Simulation summary

In the lab, GaN (P63mc) shows a thermal conductivity of 200 W/(m K) (single crystal, 1e+18 carriers per cm³, in the basal plane, 298 K, n-type, laser flash) and a thermal conductivity of 200 W/(m K) (along c). r2SCAN predicts that gallium nitride (P4₂/mnm) has a lattice thermal conductivity along a at 300 K by the Boltzmann equation in r2SCAN of 135.89 W/(m K), a lattice thermal conductivity along b at 300 K by the Boltzmann equation in r2SCAN of 135.89 W/(m K), a lattice thermal conductivity along c at 300 K by the Boltzmann equation in r2SCAN of 182.74 W/(m K), a free path beyond which half of the heat is carried at 300 K by the Boltzmann equation in r2SCAN of 666.2 nm, a mean lattice thermal conductivity with one isotope of each element at 300 K by the Boltzmann equation in r2SCAN of 163.17 W/(m K) and a share of the heat-carrying phonons' scattering that is by four-phonon collisions at 300 K by the Boltzmann equation in r2SCAN of 5.0 %.
In the lab, MoO2Cl2 (phase not stated) shows a formation enthalpy of -171.4 kcal/mol, or -1.487 eV/atom (298 K). r2SCAN gives MoO2Cl2 (Cc) an energy of formation of -1.63 eV per atom.
r²SCAN+D4 gives Sb₈Se₃ (R3̄m) a net moment of 0.00 μB per atom.
r2SCAN predicts that the (121) facet of BeGa₂O₄ (Pnma) has an ionization potential of 7.15 eV.
r²SCAN+rVV10 predicts that the (111) facet of YRhSi₂ (Cmcm) has a work function of 4.35 eV.
r2SCAN gives the (001) facet of NaScSi (P4/nmm) a surface energy of 0.27 J/m².
r2SCAN predicts that LaAcTc₂O₁₀ (P4̄m2) has a volume of 17.9 Å³ per atom.
r2SCAN predicts that the (011̄2) facet of Ca₃Ta₄N₈ (R3̄m) has a surface energy of 1.04 J/m².